DFT results

gas-phase DEA reaction e⁻ + VI → V + I⁻
functional: CCSD(T)//ωB97X-D3(BJ)
remark: not checked against measurements; a ground state's spin is unsure
thermodynamic energy threshold E_thr at 0 K: -0.15 eV

Si0.5Ge0.5(100), with OH on each dimer's Si and H on its Ge, on alternate sides of the row, after replacing 0.8 OH per nm² by F, removal of one surface atom as SiF(g), surface unit cell of 1.23 nm²
functional: r2SCAN+rVV10
remark: not checked against measurements; an upper bound; one random arrangement of the alloy
removal energy at the easiest site found, with any ligands taken from the surface: 6.05 eV

am-In2O3, O atom (bonded to 3 In; 1.71 Å from the defect) at interstitial H (charge +1; as a hydroxyl; nearest metals In at 2.4 Å, In at 2.4 Å, In at 2.8 Å, In at 2.9 Å and In at 3.3 Å)
functional: HSE06 on r2SCAN geometries
remark: such values missed their lab check; a learned potential made the glass
NQCC C_Q for ¹⁷O: 4.22 MHz

transition state of the gas-phase addition Nb((CH3)3CN)(N(CH3)2)3 + SiH4 → Nb((CH3)3CNH)(N(CH3)2)3(SiH3), on the singlet potential energy surface
functional: ωB97X-D3(BJ)
imaginary frequency ν‡ (absolute value): 1471 cm-1
Nb–H distance for the extra bond between the two reactants: 1.91 angstrom
MBO of the extra Nb–H bond between the two reactants: 0.25
Σq_Hirshfeld (atoms of reactant 1): 0.14 e